We ran r²SCAN+rVV10 on trirutile LiFe2F6 [P4_2/mnm, No. 136] and found that its E_form is -2.73 eV per atom.
When CsInBr2 [Pmc2_1, No. 26] is calculated with r²SCAN+rVV10, the E_form is -1.37 eV per atom.
We ran r²SCAN on Y2FeNi6 [R-3m, No. 166] and found that its E_form is -0.29 eV per atom.
When TaRuSb [F-43m, No. 216] is calculated with rev-vdW-DF2, the E_form is -0.32 eV per atom.
When BiB3O6 [C2, No. 5] is calculated with r²SCAN+rVV10, the E_form is -2.33 eV per atom.
When Sr2MnFeO6 [Fm-3m, No. 225] is calculated with r²SCAN+U, the E_form is -2.37 eV per atom.
We ran PBE+D3 on VI2 [P-3m1, No. 164] and found that its E_form is -0.42 eV per atom. When it is measured, the formation enthalpy is -262 kJ/mol, or -0.9051 eV/atom (298 K).
We ran r²SCAN on K2NaAlH6 [Fm-3m] and found that its E_form is -0.35 eV per atom.
When V4Ir4Be2Ge3 [R3m, No. 160] (no spin) is calculated with r²SCAN, the E_form is -0.49 eV per atom.
When Zr2TcH6 [I4/mmm, No. 139] is calculated with GGA-PBEsol, the E_form is -0.46 eV per atom.
We ran r²SCAN on Li3Fe3Sb2O12 [P1, No. 1] and found that its E_form is -1.68 eV per atom.
When AgCuS [Pnma] is calculated with r²SCAN, the E_form is -0.18 eV per atom.
We ran GGA-PBE on NpGeO4 [I4_1/amd, No. 141] and found that its E_form is -2.29 eV per atom.
We ran r²SCAN on MnAuSb [I-4m2, No. 119] and found that its E_form is -0.04 eV per atom.
When Y2SbO2 [I4/mmm, No. 139] is calculated with r²SCAN, the E_form is -2.97 eV per atom.
We ran r²SCAN+rVV10 on Eu2CuAlSn2 [P3m1] and found that its E_form is -0.56 eV per atom.